DFT results

Compound & Space group & Case & Method & Remark & Result \\
\hline
TaMoSe4 & Pmma & free-standing 2D crystal, 4 monolayers & r2SCAN+rVV10+SOC & - & density of states within about 0.2 eV of the Fermi energy 0.510 states/eV per atom \\
LaRhCuZn (11-20) surface & R3m & thickness t = 6.4 Å & GGA-PBEsol & - & density of states within about 0.2 eV of the Fermi energy 0.491 states/eV per atom \\
Pt2AgB (11-20) surface & R3m & thickness t = 4.5 Å & r²SCAN & doubtful & density of states within about 0.2 eV of the Fermi energy 0.389 states/eV per atom \\
RhPt2 & - & thin film exposing the (001) face, thickness of about 12 Å, with substitution of the outermost Pt by Ni & HSE06 & - & density of states within about 0.2 eV of the Fermi energy 0.444 states/eV per atom; spin polarization around the Fermi energy -62.61 %; largest single-site spin moment (m_max) 1.402 Bohr magnetons \\
Rb2CrCl4 (100) surface & I4/mmm & thickness t = 12.4 Å & TM & - & density of states within about 0.2 eV of the Fermi energy 0.107 states/eV per atom; spin polarization around the Fermi energy 100 %; largest single-site spin moment (m_max) 3.778 Bohr magnetons \\
Hf5Te4 (110) surface & I4/m & thickness t = 15.0 Å & r2SCAN+rVV10 & - & density of states within about 0.2 eV of the Fermi energy 0.506 states/eV per atom \\
TiPdGe (11-20) surface & P6_3mc & thickness t = 4.2 Å & r²SCAN & - & density of states within about 0.2 eV of the Fermi energy 0.694 states/eV per atom \\
Sr2PtIn6 & P-3m1 & (0001) surface, 12.6 Å film & HISS+SOC & doubtful & density of states within about 0.2 eV of the Fermi energy 0.552 states/eV per atom \\
Nb & - & thin film exposing the (001) face, thickness of about 14 Å, with substitution of the outermost Nb by Ta & HSE12 & - & density of states within about 0.2 eV of the Fermi energy 0.818 states/eV per atom \\
Sr5Mg & P-62m & (10-10) surface, 12.1 Å film & BLYP & doubtful & density of states within about 0.2 eV of the Fermi energy 0.577 states/eV per atom \\
Ag2Al (100) surface & P4/nmm & thickness t = 5.7 Å & WC & - & density of states within about 0.2 eV of the Fermi energy 0.324 states/eV per atom \\
YCoSi & P4/nmm & (100) surface, 9.8 Å film & GGA-PBEsol & - & density of states within about 0.2 eV of the Fermi energy 0.653 states/eV per atom \\
Y3NiIn5 (10-10) surface & P-62m & thickness t = 6.4 Å & vdW-DF-cx & doubtful & density of states within about 0.2 eV of the Fermi energy 0.949 states/eV per atom \\
Nb5Ge & Cmmm & (010) surface, 20.3 Å film & r²SCAN & - & density of states within about 0.2 eV of the Fermi energy 0.933 states/eV per atom \\
NiV2S4 & C2/m & - & HSE06 & - & density of states within about 0.2 eV of the Fermi energy 0.343 states/eV per atom \\
Pd6Ge2S & P-62m & (10-10) surface, 12.0 Å film & HSE06 & - & density of states within about 0.2 eV of the Fermi energy 0.335 states/eV per atom \\
Cr2B & - & thin film exposing the (010) face, thickness of about 7 Å, with substitution of the outermost Cr by Mn & r²SCAN & doubtful & density of states within about 0.2 eV of the Fermi energy 0.727 states/eV per atom; spin polarization around the Fermi energy 14.05 %; largest single-site spin moment (m_max) 3.288 Bohr magnetons \\
VRuCoGa (110) surface & P4mm & thickness t = 6.3 Å & r²SCAN & doubtful & density of states within about 0.2 eV of the Fermi energy 0.586 states/eV per atom; spin polarization around the Fermi energy -24.00 %; largest single-site spin moment (m_max) 1.093 Bohr magnetons \\
La4AuAg2Ga (10-10) surface & R-3m & thickness t = 6.1 Å & r²SCAN & - & density of states within about 0.2 eV of the Fermi energy 0.744 states/eV per atom \\
HfPt2Cu & - & thin film exposing the (100) face, ~8 Å thick ({110} of the parent tetragonal lattice), outermost Cu replaced by Ag & MS-B86bl & - & density of states within about 0.2 eV of the Fermi energy 0.769 states/eV per atom \\
Mn2Rh6B & Fm-3m & (111) surface, 17.9 Å film & GGA-PBEsol & - & density of states within about 0.2 eV of the Fermi energy 1.209 states/eV per atom; spin polarization around the Fermi energy 40.58 %; largest single-site spin moment (m_max) 3.906 Bohr magnetons \\
Ta2WCu & - & thin film exposing the (110) face, thickness of about 9 Å, with substitution of the outermost Cu by Pt & rev-vdW-DF2 & - & density of states within about 0.2 eV of the Fermi energy 0.785 states/eV per atom \\
L12 YPd3 & Pm-3m & - & LDA & - & density of states within about 0.2 eV of the Fermi energy 0.552 states/eV per atom; ⟨v_F⟩ 4.171 10⁵ m/s \\
Ta2WC3 & I4/mmm & (001) surface, 19.8 Å film & LDA (VWN) & - & density of states within about 0.2 eV of the Fermi energy 0.376 states/eV per atom \\
Ti3VCN3 & R3m & (11-20) surface, 5.9 Å film & GGA-PBEsol & - & density of states within about 0.2 eV of the Fermi energy 0.545 states/eV per atom \\
SnHgS2 (100) surface & P-1 & thickness t = 7.5 Å & r²SCAN & - & density of states within about 0.2 eV of the Fermi energy 0.263 states/eV per atom \\
Co2Sn3 & P6_3/mmc & - & HSE06 & - & density of states within about 0.2 eV of the Fermi energy 0.382 states/eV per atom \\
Ca3Mg4Y2 (10-10) surface & P-3m1 & thickness t = 9.5 Å & r²SCAN & - & density of states within about 0.2 eV of the Fermi energy 1.075 states/eV per atom \\
YRh2Ga2 & - & (100) film, about 8 Å thick (on the ordered crystal's own axes), with Al for the outermost Ga & r²SCAN & - & density of states within about 0.2 eV of the Fermi energy 0.472 states/eV per atom \\
Nb8Ir & I4/mmm & - & MS1 & - & density of states within about 0.2 eV of the Fermi energy 0.805 states/eV per atom \\
Au2Cu2Sn3Bi (11-20) surface & P3m1 & thickness t = 8.6 Å & HSE06 & doubtful & density of states within about 0.2 eV of the Fermi energy 0.325 states/eV per atom \\
ScZr5Ru4 & P4/mmm & - & OFR2 & - & density of states within about 0.2 eV of the Fermi energy 0.831 states/eV per atom \\